| Crystal | System | Functional | Remark | Isotropic ¹⁷O hyperfine constant a_iso [MHz] | Smallest-magnitude principal component of the oxygen-17 hyperfine interaction [MHz] | Intermediate-magnitude principal value of the ¹⁷O hyperfine tensor [MHz] | Largest-magnitude principal component of the oxygen-17 hyperfine interaction [MHz] |
|---|---|---|---|---|---|---|---|
| a-InGaZnO (In:Ga:Zn = 2:3:1) | O atom (neighbours Ga at 1.89 Å (which has 4 O), Ga at 2.03 Å (5 O), Zn at 2.10 Å (4 O), In at 2.41 Å (4 O); 2.1 Å from the defect) at an O vacancy (charge +1; the missing O was bonded to 1 In and 2 Ga; nearest metals In at 1.4 Å, Ga at 2.0 Å, Ga at 2.4 Å, In at 3.3 Å and Zn at 3.5 Å) | HSE06 on r2SCAN geometries | not checked against measurements; a learned potential made the glass; this form is never the stable one in HSE06 | -56.8 | -39.2 | -39.6 | -91.7 |
| a-InGaZnO₄ obtained at a quenching rate of 270 K ps⁻¹ | O atom (neighbours Ga at 1.87 Å (which has 4 O), In at 2.15 Å (4 O), In at 2.21 Å (6 O), In at 2.54 Å (6 O); 3.45 Å from the defect) at an O vacancy holding one H (charge 0; as H on metal; the missing O was bonded to 1 In, 1 Ga and 2 Zn; nearest metals Ga at 1.8 Å, Zn at 1.9 Å, Zn at 2.2 Å, In at 2.4 Å and Zn at 3.4 Å) | r²SCAN | not checked against measurements; a learned potential made the glass; it may ionize in a larger cell; this form is never the stable one in HSE06 | -63.4 | -55.3 | -55.6 | -79.5 |